Calculated properties

NiAl in Pm-3m, dissolved Ru, chemical potentials bounded by the elemental phases or spontaneous vacancy formation, competing compounds not considered; RPBE on r2SCAN geometries (remark: the same calculation in r2SCAN missed its lab check); equilibrium E_a for Ni-vacancy-assisted diffusion from the ground-state site, Ni-rich 4.19 eV; equilibrium activation energy for diffusion by the Ni vacancy mechanism, relative to its most stable site (Al-rich limit) 3.15 eV
Zn–O bond scission in Zn(OH)(H2O)2–OGa(OH)2(H2O) by the HF2⁻ ion in water (cluster model of In-, Ga-, Zn- or Sn-based oxides like IGZO or ITO), 3 extra explicit H2O, [etchant] = 1 M, incoming ligand coordinates to the metal first; ωB97M-V/SMD//B3LYP-D4 (remark: this method missed its lab check; includes the metal's uptake of water; the metal may hold too few waters; forms with a further bridge, which can be much lower, were left out); relative free energy of the product complex (PC) at 25 °C, with the sum of the isolated reactants set to zero -13.4 kJ/mol